Calculated properties

Quantum ESPRESSO (PBE, charged gate) run on Br–Si₂–CH3 compressed by 2.5% and doped with 1.2×10¹³ e⁻/cm² finished: Stark-induced change in the band gap = 22 meV, gate voltage = 1.32 V, capacitive equivalent oxide thickness (CET) = 1.40 nm
VASP (PBE, rigid bands) run on H–Ge₂Si₂–H film with a 2D hole concentration of 2.1×10¹³/cm² finished: Stark-induced change in the band gap = 119 meV, gate voltage = -1.36 V, capacitive equivalent oxide thickness (CET) = 1.75 nm
VASP (PBE, rigid bands) run on CN|Si4|CN at −0.48% strain with 25×10¹² holes per cm² finished: Stark-induced change in the band gap = -36 meV, gate voltage = -6.38 V, capacitive equivalent oxide thickness (CET) = 1.82 nm